| crystal | symmetry | method | result | expt. |
|---|---|---|---|---|
| TlAuI2 (thallium gold iodide) | I-42m | hybrid DFT (HSE06) | calculated E_gap 2.04 eV | - |
| vacancy-ordered double perovskite cesium titanium(IV) chloride | - | r2SCAN+U+rVV10 | D_calc 3.34 g cm⁻³; signed distance to the hull of all other phases (positive above) -75 meV atom⁻¹ | density 3.28 g/cm³ (298 K) |
| Mn4Fe6O12Se | I-43m | r2SCAN+U | D_calc 3.80 g cm⁻³; signed distance to the hull of all other phases (positive above) 80 meV atom⁻¹ | - |
| TiWO4 (titanium tungsten oxide) | C2/m | DFT (r2SCAN) | D_calc 7.65 g cm⁻³; signed distance to the hull of all other phases (positive above) 27 meV atom⁻¹; energy of cohesion 6.69 eV/atom; density of states at the Fermi level 0.30 per eV per atom | - |